Simulation summary

Q: What does MS2 give for CuSiO3·H2O dioptase (remark: in its own antiferromagnetic order)?
A: The magnetic moment is 0.0 μ_B/atom.

Task: estimate the vdW-DF-cx result for rhombohedral tetraboron carbide.
Answer: a-axis lattice constant 5.642 Å and unit cell dimension c 12.115 Å
In the lab, it shows a = 5.586 Å (powder, 293 K, X-ray Rietveld refinement).

Q: What does AM05 give for ScPd (Pm-3m)?
A: The a-axis lattice constant is 3.267 Å.
Experimentally, it has a = 3.283 Å (CsCl type).

Q: What does OFR2 give for rock-salt calcium monotelluride (Fm-3m)?
A: The K0 is 42 GPa.
Experimentally, CaTe (Fm-3m) has a bulk modulus of 41.8 GPa (rocksalt).